First-principles data

HfMn₂ in R3̄m
functional: r²SCAN
largest atomic magnetic moment: 2.86 Bohr magnetons
saturation magnetic polarisation Js: 0.53 T
absolute spin polarisation at the Fermi level: 34 %
energetic preference for ferromagnetism over the lowest-lying alternative ordering: -108 meV per magnetic atom

Tl₅Te₂I in I4/mcm
functional: r2SCAN+rVV10
mass per unit volume: 8.49 g cm⁻³
E_hull (compound itself excluded from the hull): -18 meV/atom
cohesive energy: 2.73 eV/atom

Cs₂Mg(TeO₃)₂ in R3̄m
functional: HSE06
theoretical band gap Eg: 5.1 eV

LaTiOsO6 in C2/m
functional: r²SCAN
E_form: -2.6 eV/atom

ScIr3H in Pm-3m
functional: PBE
E_form: -0.4 eV/atom

CaThF₆ in P6̄m2
functional: r2SCAN0
theoretical band gap Eg: 9.1 eV

CaEu₂O₃ in C2/c
functional: r2SCAN+U, with Eu²⁺ and U = 5 eV
position of the lowest unoccupied 4f level (r2SCAN+U): 12.7 eV
position of the highest occupied 4f level (r2SCAN+U): 2.4 eV

CoO in P6₃/mmc
functional: r2SCAN+U
saturation magnetic polarisation Js: 0.00 T
energetic preference for ferromagnetism over the lowest-lying alternative ordering: -68 meV per magnetic atom